First-principles data

Crystal & Space group & System & Method & Remark & Result \\
\hline
tetragonal ordered Ga$_{0.5}$Al$_{0.5}$P & P-4m2, No. 115 & - & AM05 & - & ΔE$_{f}$ -0.47 eV atom⁻¹ \\
trigonal RbZnInBr$_{6}$ & P312, No. 149 & - & HSE06 & - & ΔE$_{f}$ -1.24 eV atom⁻¹ \\
tetragonal Mg$_{2}$ZnSe$_{2}$Te & I-4m2, No. 119 & - & r²SCAN & - & m$_{h}$* (harmonic average over directions) 0.704 m₀ \\
trigonal MgYIr$_{2}$Ga$_{2}$ & P-3m1, No. 164 & -1% biaxial strain in the (0001) plane & HSE06 & - & cell volume per atom 17.3 Å^3/atom \\
hexagonal NaZnAs & P-6m2, No. 187 & - & LDA & - & cell volume per atom 21.3 Å^3/atom \\
tetragonal TaFeRh$_{2}$ & P4/mmm, No. 123 & - & PBEsol & without LO-TO splitting & ω$_{max}$(Γ) 243 cm⁻¹ \\
Cs2PdH4 & P42/mnm & +1.2% uniaxial strain along [001] & optB88-vdW & - & cell volume per atom 23.6 Å^3/atom \\
rhombohedral NbZrSnSe$_{6}$ & R3, No. 146 & - & PBEsol & doubtful: it includes the strain energy of another functional's geometry & ΔE$_{f}$ -0.76 eV atom⁻¹ \\